First-principles data

crystal; symmetry; system; theory; remark; result
Fe₆AlGaB; P6̄; -; DFT (LDA); doubtful: it includes the strain energy of another functional's geometry; enthalpy of formation -0.21 eV per atom
GeTiSe₃; R3̄; ultrathin sheet, N = 2 layers; DFT (LDA); -; E_vac − E_VBM 5.44 eV
Zr7Te; Fm-3m; P substituting for Te, 1 in 4; hybrid DFT (HSE06); -; substitution energy 0.40 eV
RhPtGe2; Pmn21; (010) surface, 16.6 Å film; HSE03; -; work function 4.73 eV
Ni₃Cu; Pmm2; cobalt at the nickel position (site 1 of 3), site fraction 1/24; DFT (r2SCAN); -; substitution energy 0.11 eV
Fe5Rh; C2/m; -; hybrid DFT (HSE06); -; theoretical VBM–CBM gap 0.00 eV
ordered Sn₀.₃₁₂₅Ge₀.₃₇₅Si₀.₃₁₂₅; P1; neutral germanium vacancy (site 2 of 6), pure-element reservoirs, 32-atom supercell; PET-MAD-S 1.6 (machine-learned potential); doubtful: a label or description may not fit the structure that was computed; formation energy E_f 1.64 eV
Cu2ZnSnS4; I-42m; Bi substituting for Cu, 1 in 10; r²SCAN+D3(BJ)+SOC; doubtful: it includes the strain energy of another functional's geometry; substitution energy 3.40 eV
Au3Sb2; Ibam; -; SCAN+rVV10; -; density of electronic states g(E) within roughly 0.2 eV on either side of the Fermi level 0.405 states/eV per atom
Zr₂S; P3̄m1; selenium at the sulfur position, site fraction 1/9; r²SCAN+SOC; doubtful: it includes the strain energy of another functional's geometry; substitution energy 1.03 eV
Hf2Ni2BiSb; C2/m; -; rVV10; doubtful: the average over energy may be far from the value at the Fermi level itself, and can even change the other way; density of electronic states g(E) within roughly 0.4 eV on either side of the Fermi level 0.634 states/eV per atom
Mn2Pt6Ni; Fmmm; -; DFT (r2SCAN); not the ground state; average volume per atom 14.5 Å³/atom